compound	system	theory	remark	Ru 3d5/2 chemical shift referenced to the ruthenium atom bonded to 4 O in the free RuO₄ molecule [eV]
Si₀.₅Ge₀.₅(100)(2×1) surface with one chlorine atom bonded to each end of every dimer	Ru atom (in O3Ru; bonded to 3 O, and to Ge of the surface) of reacted RuO4 (split into O2Ru (on Ge and Si), O (on Ge and Si) and O (on Si)), coverage 0.82 per nm²	PBEsol ΔSCF on r2SCAN+rVV10 geometries	not checked against measurements; one random arrangement of the alloy; other products may be lower; less sure, as electrons probably drifted into a level that the hole pulls down; less sure for a transition metal in a compound	-7.91